DFT results

Si₂H₆(ads) → 2 SiH₃(ads) on NbSi₂(101̄2) (Si-terminated) with a preadsorbed Br coverage of 6.5 nm⁻², surface cell area 1.53 nm² / harmonic transition-state theory on rev-vdW-DF2 (remark: this method missed its lab check on clean surfaces' barriers; the surface itself rearranges; the layer rearranges into a higher form than its reference, and a lower one may exist; only an estimate, as no saddle converged) / base-10 logarithm of the per-site reverse rate constant in s⁻¹ at 300 °C and unit coverages -3.4 / common logarithm of the reaction probability per surface collision from the gas phase at 300 °C, layer blocking not included -15.9
the reaction SiHF3* → SiF3* + H* on Ir(100) / harmonic transition-state theory on r2SCAN+rVV10//rev-vdW-DF2 (remark: the same calculation in rev-vdW-DF2 missed its lab check on barriers; it probably has a faster way to split; no saddle was found on the path; a reactant or product has no intact minimum) / base-10 logarithm of the per-site reverse rate constant in s⁻¹ at 300 °C and unit coverages -4.3
dissociation of adsorbed MoCl₅ into adsorbed MoCl₄ and Cl on Mo-covered, Si-terminated tetragonal MoSi₂(112) (19.4 Mo nm⁻²), surface cell area 1.24 nm² / harmonic transition-state theory on r2SCAN+rVV10//rev-vdW-DF2 (remark: the same calculation in rev-vdW-DF2 missed its lab check on clean surfaces' barriers; an adsorbed state may be short-lived; it may split as it lands; the surface itself rearranges; the layer rearranges into a lower form than its reference; the saddle has no imaginary mode on a rigid slab; further bonds break past the saddle) / base-10 logarithm of the per-site reverse rate constant in s⁻¹ at 300 °C and unit coverages -6.9
the reaction SiH2I2* → SiH2I* + I* on Si-terminated NiSi2(111) precovered with 7.8 Cl per nm², 1.15 nm² cell / harmonic transition-state theory on rev-vdW-DF2 (remark: this method missed its lab check on clean surfaces' barriers; the surface itself rearranges; the layer rearranges into a higher form than its reference, and a lower one may exist; the barrier may be too high, as the path starts above the reactants' lowest state) / base-10 logarithm of the per-site reverse rate constant in s⁻¹ at 300 °C and unit coverages 4.2
reaction Rh(MeCp)* + O* → Rh(cyclo[C(CH2)CHCHCHCH])* + OH* on Rh(111) / harmonic transition-state theory on optB88-vdW//rev-vdW-DF2 (remark: the same calculation in rev-vdW-DF2 missed its lab check on barriers; an adsorbate's ring lies on the surface, and has nearly left its metal; the barrier may be too low, as DFT didn't follow the whole path) / base-10 logarithm of the per-site reverse rate constant in s⁻¹ at 300 °C and unit coverages 5.9
the reaction Pt(CH3)2(Cp)* → Pt(CH3)(Cp)* + CH3* on Si-terminated PtSi(011) (axes b < a < c) / harmonic transition-state theory on optB88-vdW//rev-vdW-DF2 (remark: the same calculation in rev-vdW-DF2 missed its lab check on barriers; the surface itself rearranges) / base-10 logarithm of the per-site reverse rate constant in s⁻¹ at 300 °C and unit coverages -1.8
CH₃CH₂I* → CH₂CH₂I* + H* on Mo(110) precovered with 5.3 I/nm², surface cell area 1.12 nm² / harmonic transition-state theory on optB88-vdW//rev-vdW-DF2 (remark: the same calculation in rev-vdW-DF2 missed its lab check on clean surfaces' barriers; the layer rearranges into a higher form than its reference, and a lower one may exist; the barrier may be too high, as the path starts above the reactants' lowest state; the saddle is mainly another motion than the bond's breaking; further bonds break past the saddle) / base-10 logarithm of the per-site reverse rate constant in s⁻¹ at 300 °C and unit coverages 12.7
ALD surface step HCOOH* + F* → HCOO* + HF* on Ru(0001) with 11.8 nm⁻² of preadsorbed F, surface cell area 1.02 nm² / harmonic transition-state theory on rev-vdW-DF2 (remark: this method missed its lab check on clean surfaces' barriers; an adsorbed state may be short-lived; only an estimate, as no saddle converged) / base-10 logarithm of the per-site reverse rate constant in s⁻¹ at 300 °C and unit coverages 3.2
the reaction Ru(cyclo[CCHCHCHCH])* → Ru* + cyclo[CCHCHCHCH]* on Al/Ru-terminated RuAl(110) / harmonic transition-state theory on rev-vdW-DF2 (remark: this method missed its lab check on barriers; no saddle, and the path may rise further) / base-10 logarithm of the per-site reverse rate constant in s⁻¹ at 300 °C and unit coverages 7.5
ZnI* + * → Zn* + I* on Cu(111), with * a surface site / harmonic transition-state theory on RPBE//rev-vdW-DF2 (remark: no saddle was found on the path) / base-10 logarithm of the per-site reverse rate constant in s⁻¹ at 300 °C and unit coverages 12.7
reaction NiCp(NO)* → Ni(NO)* + (Cp)* on Al-terminated NiAl(100) / harmonic transition-state theory on r2SCAN+rVV10//rev-vdW-DF2 (remark: the same calculation in rev-vdW-DF2 missed its lab check on barriers; it probably has a faster way to split; no saddle, and the path may rise further) / base-10 logarithm of the per-site reverse rate constant in s⁻¹ at 300 °C and unit coverages 7.1 / log10 of the reaction probability per gas-surface collision at 300 °C 0.0
reaction SiH4* + Cl* → SiH3* + HCl* on Ni-terminated δ-Ni2Si(100) (axes b < a < c) precovered with 5.7 Cl per nm², surface cell area 1.05 nm² / harmonic transition-state theory on RPBE//rev-vdW-DF2 (remark: an adsorbed state may be short-lived; the barrier may be too high, as the path starts above the reactants' lowest state) / base-10 logarithm of the per-site reverse rate constant in s⁻¹ at 300 °C and unit coverages 2.2